According to rev-vdW-DF2, SiHOC(CH3)(CHC(CH3)(O))(a) → SiOC(CH3)(CHC(CH3)(O))(a) + H(a) on ruthenium(10-11) (remark: not checked against measurements) has a reaction energy (each species adsorbed separately) of -0.72 eV.
At the r2SCAN on r2SCAN+rVV10 geometries level, a C atom (bonded to H and 2 C; one of 7 alike) of intact adsorbed MgCp2 on hydroxylated α-Al2O3(0001) (15.3 bridging OH/nm²) (coverage 0.73 per nm²) (remark: partly dissociated, with a bond stretched by over 18%) shows a Bader charge of C (ground state) of -0.14 e, a Bader charge of C (with the core hole, counting its charge) of -1.25 e, an adsorbate's gain of Bader electrons with the core hole (which overstates the charge transfer) of 0.11 and a range of the initial-state C 1s shifts over the like atoms (highest less lowest) of 0.66 eV.
According to RPBE on rescaled r2SCAN geometries, interstitial O paired with Ti substituting for Al in cubic Al [No. 225] (108-site supercell) (remark: not checked against measurements; the interaction reaches far, so further shells and periodic images may matter) has a binding energy (of the most stable configuration found, positive if they attract) of 0.082 eV.
According to DFT (PBEsol), the band of the antisymmetric C-H stretch of CH3 bonded to N (the highest in wavenumber of 3 such; 2 modes per cell) at the reacting site after the step N-H* + Hf(NMe2)4 → N-Hf(NMe2)3* + HNMe2 on amorphous Si3N4 surface carrying 4.3 × 10¹⁴ NH2/cm² and 4.3 × 10¹⁴ NH/cm² (1.2 nm² cell) (remark: not checked against measurements; one small patch, and a learned potential made the glass; the product may have lower forms) has an infrared intensity (per cell, field normal to the surface) of 1.7 km/mol.
At the harmonic transition-state theory on r2SCAN+rVV10//rev-vdW-DF2 level, SiH2I2(ads) → SiH2I(ads) + I(ads) on Si-terminated tetragonal MoSi2(112), C6H6-precovered at 1.8 nm⁻² (1.65 nm² cell) (remark: the same calculation in rev-vdW-DF2 missed its lab check on clean surfaces' barriers) shows a log10 of the forward rate constant in s⁻¹ (200 °C) of 7.9, a log10 of the forward rate constant in s⁻¹ (300 °C) of 8.7, a log10 of the forward rate constant in s⁻¹ (400 °C) of 9.2 and a log10 of the reaction probability per collision from the gas (300 °C, if the layer doesn't block it) of -2.3.
At the ωB97M-V/SMD//B3LYP-D4 with no outer waters level, aqueous [Hf(C6H4NO2)(OH)5]²⁻ (pentagonal bipyramidal, singlet, ligand bound by 1 carboxyl O and 1 ring N; ligand, in any protonation state: picolinate) shows a HOMO energy of -9.654 eV, a LUMO energy (may be a diffuse state) of 0.484 eV, a continuum solvation energy of -871.0 kJ/mol and a dipole moment (about the center of mass) of 16.57 D.
At the r2SCAN meta-GGA level, an O atom (bonded to 1 In and 3 Zn; 3.16 Å from the defect) at interstitial H (charge +1; as a hydroxyl; nearest metals Zn at 2.3 Å, Zn at 2.5 Å, Zn at 2.5 Å, Zn at 2.6 Å and Ga at 2.8 Å) in non-crystalline In–Ga–Zn oxide with [In]:[Ga]:[Zn] = 2:1:3 (remark: such values missed their lab check; a learned potential made the glass) shows a quadrupole coupling C_Q of ¹⁷O of -1.70 MHz and a field-gradient asymmetry η of 0.50.
At the DLPNO-CCSD(T)/CBS//B3LYP-D4 plus ωB97M-V/SMD solvation level, the aqueous oxidation of the Si-Si bond of SiF3-SiH2OH (a cluster model of silicon) by H2O2 (3 further explicit waters, etchant at 1 mol/L, multistep oxidation) (remark: this method missed its lab check; in ωB97M-V/SMD it lies below a neighboring minimum, so is no barrier from that side) shows a Gibbs energy of the second transition state relative to the separated reactants (H transfer, 25 °C) of 33.6 kJ/mol.
At the r2SCAN ΔSCF on r2SCAN+rVV10 geometries level, a surface Zn atom (bonded to 4 O; 1.3 Å below the adsorbate-free surface's top heavy atom; one of 3 alike) beside reacted ZnEt2 (split into C2H5Zn (on O) and C2H5 (on Zn)) on hydroxylated wurtzite ZnO(0001), with 5.6 bridging OH per nm² (coverage 0.92 per nm²) (remark: its lab check passed, but had no case like this; the slab has an unscreened polarization field; the slab's own field lowers the top's lines by roughly 0.2 eV against the substrate's; its calibration, in a metal, may not carry over; other products may be lower) shows a core-level Zn 2p3/2 binding energy (from the vacuum level of the adsorbate-free surface, calibrated to one measured line) of 1024.68 eV.
At the binary-encounter-Bethe (BEB) theory on G0W0 levels//ωB97X-D3(BJ) level, gaseous AlH2Cl (name: chlorodihydridoaluminium) (remark: not checked against measurements) shows a total electron-impact ionization cross section at 12 eV of 0.0658 Å², a total electron-impact ionization cross section at 15 eV of 1.11 Å², a total electron-impact ionization cross section at 20 eV of 3.17 Å², a total electron-impact ionization cross section at 30 eV of 5.63 Å², a total electron-impact ionization cross section at 50 eV of 7.21 Å² and a total electron-impact ionization cross section at 70 eV of 7.29 Å².
At the harmonic transition-state theory on rev-vdW-DF2 level, dissociation of adsorbed NbCl5 into NbCl4* and Cl* on Si-terminated NbSi2(10-12) bearing 6.5 CH3 per nm² (1.53 nm² cell) (remark: this method missed its lab check on clean surfaces' barriers; the surface itself rearranges; the layer rearranges into a higher form than its reference, and a lower one may exist; may include a further rebuilding of the surface; getting through the layer probably has a higher barrier; may be too fast, as any rise to the separated fragments isn't counted) shows a log10 of the reaction probability per collision from the gas (300 °C, if the layer doesn't block it) of -7.7.
According to HSE06 on r2SCAN geometries, an In atom (neighbours O at 2.12, 2.13, 2.17, 2.17, 2.19 and 2.61 Å; nearest metal Ga at 3.04 Å; 4.5 Å from the defect) at an O vacancy with one H 2.0 Å away (charge 0; as H on metal; the missing O was bonded to 1 In, 1 Ga and 1 Zn; the metals nearest to the vacant site are Ga at 1.7 Å, In at 2.3 Å, Zn at 2.6 Å, Zn at 2.9 Å and Ga at 3.4 Å) in non-crystalline In–Ga–Zn oxide with [In]:[Ga]:[Zn] = 2:1:1 (remark: a learned potential made the glass; this form is never the stable one in HSE06) has a net s spin on the atom (in its PAW sphere) of 0.001 electrons, a net p spin on the atom (in its PAW sphere) of 0.000 electrons and a net d spin on the atom (in its PAW sphere) of 0.000 electrons.
According to HSE06 ΔSCF, a Hf atom (bonded to 4 O at 1.99 to 2.30 Å and 1 Hf at 3.37 Å; 1.8 Å from the defect's centre; 4.6 Å into the amorphous HfO2 from the SiO2/HfO2 interface nearest the channel's upper face) at an O vacancy (charge 0; 4.5 Å into the amorphous HfO2 from the SiO2/HfO2 interface nearest the channel's upper face) in a stack of HfO2/SiO2 gate stack on Si(001) (remark: atoms' shifts narrowly missed their lab check; one small model of the interface; a final state kept from drawing electrons into an empty level; the frozen core made Hf's shifts 21% too large in test molecules) has a core-level Hf 4f binding-energy shift (relative to the mean line inside the amorphous HfO2 without the defect) of -0.85 eV.
According to rev-vdW-DF2//r2SCAN+rVV10, the ligand transfer F* + Al(CH3)3 → CH3* + AlF(CH3)2, which hands CH3 to a top Hf atom (originally bonded to 5 F and 1 O) on non-crystalline HfO2 with 6.7 F atoms per square nanometre (1.19 nm² cell) (remark: r2SCAN+rVV10 missed its lab check on barriers; a higher saddle may lie on the way; a lower path may exist; a more strongly bound state lies off this path; one patch of a glass that a learned potential made; the surface is metastable, as it has a lower form) has an overall barrier (largest rise from any state to a later one, desorption included) of 1.37 eV.
At the r2SCAN meta-GGA level, an O atom (bonded to 2 In and 2 Zn; to 1 In and 2 Zn without the defect; 3.95 Å from the defect) at an O vacancy (charge 0; the missing O was bonded to 2 In and 1 Zn; nearest metals In at 1.9 Å, Zn at 2.3 Å, Zn at 2.6 Å, In at 2.7 Å and Zn at 3.2 Å) in non-crystalline In–Ga–Zn oxide with [In]:[Ga]:[Zn] = 2:1:2 (remark: not checked against measurements; a learned potential made the glass; it may ionize in a larger cell; with the core hole its sign may differ) shows an initial-state O 1s binding-energy shift (relative to its element's mean in the defect-free film) of -0.32 eV and an initial-state O 1s binding-energy shift (relative to the same atom without the defect) of 0.18 eV.
At the HSE06-D3(BJ)//r2SCAN+rVV10 level, the reaction O-H* + MgCp2 → O-Mg(C5H5)* + CpH (first ligand exchange) on non-crystalline SiO2 bearing 4.1 surface OH groups per nm² (1.45 nm² cell) (remark: one patch of a glass that a learned potential made; the reference surface relaxed to a lower form) shows a calculated gap of the thin slab with its surface states (before the step) of 7.28 eV, a highest occupied level of the slab (before the step, relative to vacuum) of -8.86 eV, a lowest unoccupied level of the slab (before the step, relative to vacuum) of -1.57 eV, a calculated gap of the thin slab with its surface states (at the transition state) of 4.60 eV, a calculated gap of the thin slab with its surface states (after the step, with any gaseous product gone) of 4.87 eV and a highest occupied level of the slab (after the step, with any gaseous product gone, relative to vacuum) of -6.36 eV.